{"compound": "KI", "space_group": "Pm-3m", "system": "(110) surface, 12.3 Å film", "observed": "KI (Fm-3m): ionisation energy = 7 eV (approximate intrinsic photoelectric threshold, photoemission threshold)", "method": "PBE+SOC", "ionization energy [eV]": 4.59}
{"compound": "Y2Ni2Ge(1 0 0) surface", "space_group": "Immm, no. 71", "system": "t_film = 6.1 Å", "method": "r²SCAN+rVV10", "work function [eV]": 3.50}